Calculated properties

Formula & System & Method & Remark & Result \\
\hline
interstitial H near the interface of nitrided SiO2 on the polar faces of 4H-SiC & 2.1 Å into the 4H-SiC from interface 2, the C face, (000-1), of 4H-SiC against nitrided SiO2, bonded to 1 C at charge +1, bonded to 1 C at charge -1 & HSE06 & one site in one model; this method missed its lab check & vertical 0 → -1 trap level referenced to the VBM of 4H-SiC 2.06 eV; lattice relaxation energy following the vertical 0 → -1 transition 0.50 eV; vertical -1 → 0 trap level referenced to the VBM of 4H-SiC 1.05 eV; lattice relaxation energy following the vertical -1 → 0 transition 0.51 eV; mass-weighted distortion ΔQ (0/-1) 1.2 amu^½ Å \\
a-InGaZnO$_{4}$ containing one V_O (cooling rate = 3 K/ps) & sample #2, 168 atoms & DD-PBE0 & a learned potential made the glass; not checked against measurements; corrected for the glass's own relaxation & long-range migration barrier from the lowest-energy site, charge state +2 1.71 eV \\